DFT-PBE gives CoAg in P-6m2 a total magnetic moment per atom of 0.9 Bohr magnetons per atom.
DFT-PBEsol gives gamma-lithium aluminate(001) surface (t_film = 4.7 Å) an average nearest-neighbor distance of 1.732 Å, an extent of the slab's atomic coordinates along the surface normal of 3.352 Å and a closest atom–atom distance of 1.670 Å.
rev-vdW-DF2 gives orthorhombic W3Ge2Si4(010) surface in Fmm2 (t_film = 20.8 Å) (remark: doubtful: it includes the strain energy of another functional's geometry) a specific surface energy of 2.2 J/m².
LAK gives substitutional As (AsGe) in BC8 germanium (substitution level 1/32) (remark: doubtful: it includes the strain energy of another functional's geometry) a substitution energy E_sub of 0.3 eV.
DFT-PBE predicts that monoclinic ScCu3In2O6(010) surface in C2/m (t_film = 4.9 Å) has an electron affinity (EA) of 3.8 eV.
PBE+D3(BJ) gives a neutral Sb vacancy in K3Au3Sb2 in R-3m (32-atom cell, from the pure elements) (remark: doubtful: it includes the strain energy of another functional's geometry) a formation energy of 2.0 eV.
DFT-PBEsol predicts that trigonal Hg3SeTe2(11-20) surface in P3m1 (t_film = 6.8 Å) has an ionisation energy of 5.0 eV.
DFT-PBE gives BaSrNb6O12 in R3m a density of states N(E) averaged over approximately EF ± 0.4 eV of 0.409 states/eV per atom.
DFT (LDA) predicts that a 2D form of rhombohedral GeBi2S2Te2 in R3m (2L) has a cleavage energy of 0.3 J/m².
PET-OMat-S+D3(BJ) (machine-learned potential) gives rhombohedral InGaSSe in R3m an enthalpy of formation of -0.6 eV per atom.
hybrid DFT (HSE06) gives chalcopyrite copper aluminum ditelluride(110) surface (t_film = 4.2 Å) an electron affinity (EA) of 3.5 eV.
DFT-PBEsol gives a Ga dopant on a Si site (GaSi) in AlB2-type yttrium disilicide (substitution level 1/16) a density of states N(E) averaged over approximately EF ± 0.4 eV of 0.506 states/eV per atom.
DFT (r2SCAN) predicts that orthorhombic HfTa2Nb2C5(010) surface in Imm2 (t_film = 9.0 Å) has a workfunction of 3.4 eV.
DFT-PBE predicts that Hg substituting for Al in In2GaAlO6 in R3 (1 in 4) has a substitution energy E_sub of 8.6 eV.
DFT-PBE predicts that the (11-20) surface of ZrTe in P-6m2 (15.2 Å film) has an average nearest-neighbor distance of 2.908 Å, an extent of the slab's atomic coordinates along the surface normal of 13.98 Å and a closest atom–atom distance of 2.865 Å.
WC predicts that CrSi in P213 has a density of states N(E) averaged over approximately EF ± 0.2 eV of 1.027 states/eV per atom.